Calculated properties

We ran PBEsol on a neutral vacant Hf site in ordered Hf0.25Zr0.75O2 [No. 115] (48-atom cell) and found that its net spin moment of the cell is 4 μB and its largest spin moment on one atom is 0.589 μB.
When a baddeleyite-type NNbO(001) slab [No. 14] (7.6 Å film) is calculated with PBEsol, the electron affinity is 5.3 eV.
When a neutral vacant Ge site (next to 3 Ge and 1 Sn) in ordered Sn0.25Ge0.75 [No. 42] (32-atom cell) is calculated with PW91 (remark: doubtful: a label or description may not fit the structure that was computed), the density of states within about 0.4 eV of the Fermi level is 0.206 states/eV per atom.
When Ni3Pt [No. 166] is calculated with PBEsol, the density of states within about 0.4 eV of the Fermi level is 1.470 states/eV per atom, the spin polarisation near the Fermi level is -63.13 % and the largest spin moment on one atom is 0.764 μB.
We ran r²SCAN on Fe substituting for Rh (12-fold site) in Rh3Si2 [No. 164] (1 in 18) and found that its substitution energy is 1.4 eV.
We ran LDA on a nanosheet of AsCrSe4 [No. 10] (2 layers) and found that its density of states within about 0.2 eV of the Fermi level is 0.510 states/eV per atom, its spin polarisation near the Fermi level is 25.61 % and its largest spin moment on one atom is 2.212 μB.
We ran PBE on Zn substituting for Al in CuAu-ordered AlGaN2 [P-4m2] (1 in 8) and found that its computed widest gap near the Fermi level is 2.530 eV and its computed gap between filled and empty levels is 0.000 eV.
We ran PBE on the (100) surface of HfO2 [P42/nmc] (3.6 Å film) and found that its electron affinity is 2.3 eV. In experiments on HfO2 (phase not stated), the electron affinity is 2.7 eV.
We ran PBE+D3(BJ) on an ordered CaCl1.5Br0.5(11-20) slab [No. 187] (11.8 Å film) and found that its ionization energy is 6.1 eV.
When Mo substituting for W in a sheet of WS2 (tungsten disulfide) (1 in 12) is calculated with PBE, the substitution energy is -0.2 eV.
We ran PBE+D3(BJ) on a (11-20)-oriented surface of BiP (bismuth phosphide) [No. 160] (12.2 Å film) and found that its ionization energy is 4.3 eV.
We ran PBE on a (001) thin film of TiSi2 (titanium disilicide) (about 7 Å thick, with Sn for the outermost Si) and found that its work function is 4.0 eV.
We ran PBE on the (110) surface of beta-LiAl [Fd-3m] (15.7 Å film) and found that its work function is 4.0 eV.
When I substituting for Te in WTiSe2Te2 [P-6m2] (1 in 8) is calculated with rev-vdW-DF2, the substitution energy is -0.1 eV.
When an ordered Sn0.4Ge0.6(100) slab [No. 12] (18.7 Å film, hydrogen-capped) is calculated with vdW-DF-C09, the work function is 4.4 eV.
When N4SiSnZn2 [No. 7] is calculated with HSE06@PBE, the computed band gap is 2.9 eV.
We ran HSE06@PBE on a cubic indium phosphide(110) slab [No. 216] (8.4 Å film) and found that its computed band gap is 1.8 eV. Experimentally, bulk InP (sphalerite, F-43m) has a band gap of 1.35 eV (at Γ).
We ran LDA on a nanosheet of BiSbSe3 [No. 160] (2 layers) (remark: doubtful) and found that its ionization energy is 5.6 eV.
We ran PET-MAD-S 1.6 (machine-learned potential) on Bi substituting for Te (6-fold site) in In2Te3 (indium(III) telluride) [No. 166] (1 in 21) (remark: doubtful: it includes the strain energy of another functional's geometry) and found that its substitution energy is 1.1 eV.
We ran PBEsol on a nanosheet of O2PbSn [No. 99] (3 layers) (remark: doubtful) and found that its ionization energy is 5.5 eV.
We ran r²SCAN on a CoSi4Ti(010) slab [No. 38] (6.9 Å film) and found that its work function is 4.6 eV.
We ran PBE on a neutral vacant Ru site in NiRuSi2 [No. 31] (32-atom cell) and found that its mean outward shift of the defect site's first shell of neighbours is -0.106 Å and its largest shift of a host atom is 0.175 Å.
We ran PBEsol on a neutral P self-interstitial in NiP3 (nickel triphosphide) [No. 204] (32-atom cell) and found that its largest shift of a host atom is 0.119 Å.
We ran PBE on the (101) surface of NiGa2Se4 [I-42m] (9.8 Å film) and found that its mean distance to the nearest neighbour is 2.374 Å, its distance between the film's outermost nuclei is 9.007 Å and its shortest distance between two atoms is 2.308 Å.